Computed values

Formula & Space group & Functional & Result \\
\hline
Au4GeO4 & P4_2/n, no. 86 & DFT-r2SCAN & hole mass (harmonic mean over directions) 1.327 m_e; shear modulus (Hill average) 11.28 GPa; Young's modulus (Hill average) 32.40 GPa; elastic constant C11 93.42 GPa; elastic constant C12 72.10 GPa; elastic constant C13 84.09 GPa \\
Na2SeS & P6_3mc, no. 186 & DFT-PBEsol & hole mass (harmonic mean over directions) 0.656 m_e; shear modulus (Hill average) 13.77 GPa; Young's modulus (Hill average) 35.15 GPa; highest zone-centre vibration of the computed cell 343.9 cm⁻¹; energy of mixing from NaSe and NaS in the P63/mmc structure 11.58 meV/atom; Poisson's ratio (Hill average) 0.276 \\
Sc2Sr2O5 & C2/m, no. 12 & BLYP & hole mass (harmonic mean over directions) 1.462 m_e \\
CuYO3 & Pbcm, no. 57 & DFT-r2SCAN & hole mass (harmonic mean over directions) 1.249 m_e \\